Simulation summary

crystal; space group; functional; Poisson's ratio (Hill); polycrystalline longitudinal sound velocity [km/s]; polycrystalline transverse sound velocity [km/s]; Debye temperature (elastic) [K]
CaO4Y2; Fd-3m; GGA-PBEsol; 0.322; 6.552; 3.355; 448.4